Computed values

BiGa2Al(BO3)4 (C2) was studied in r2SCAN meta-GGA, where its total magnetic moment per atom equals 0.0 μB per atom.

Within r2SCAN meta-GGA, GaIr3Zr2 (P6_3/mmc) is found to have a total magnetic moment per atom of 0.0 μB per atom.

Ti2Pd2In (P4/mbm) was studied in r2SCAN meta-GGA (remark: the magnetic order is undecided), where its total magnetic moment per atom equals 0.0 μB per atom.

KSn2F5 (P3) was studied in r2SCAN meta-GGA, where its total magnetic moment per atom equals 0.0 μB per atom.

CsRhPb4 (P4/nbm) was studied in DFT (PBE), where its total magnetic moment per atom equals 0.0 μB per atom.

Within r²SCAN+U, Sr7Ni5Ga2O20 (C2) is found to have a total magnetic moment per atom of 0.0 μB per atom.

GaMg3P3 (P2_1/c) was studied in r2SCAN meta-GGA, where its total magnetic moment per atom equals 0.0 μB per atom.

Pb2BiTe4 (R-3m) was studied in r2SCAN meta-GGA, where its total magnetic moment per atom equals 0.0 μB per atom.

CsS3 (P-1) was studied in r²SCAN+rVV10, where its total magnetic moment per atom equals 0.0 μB per atom.

Within r2SCAN meta-GGA, delta-TaON is found to have a total magnetic moment per atom of 0.0 μB per atom.

LaSb2 (I4/mmm) was studied in DFT (PBE), where its total magnetic moment per atom equals 0.0 μB per atom.

Within r2SCAN meta-GGA, titanite-type CaSi2O5 is found to have a total magnetic moment per atom of 0.0 μB per atom.

Within r2SCAN meta-GGA, PbPtRuTh2 (Pmc2_1) is found to have a total magnetic moment per atom of 0.0 μB per atom.

Within r2SCAN meta-GGA, SrAlB3O7 (Cmme) is found to have a total magnetic moment per atom of 0.0 μB per atom.

Within r²SCAN+rVV10, ZnPt2Ba2I2 (I4/mmm) is found to have a total magnetic moment per atom of 0.0 μB per atom.

Within r2SCAN meta-GGA, SrBeO2 (I-42d) is found to have a total magnetic moment per atom of 0.0 μB per atom.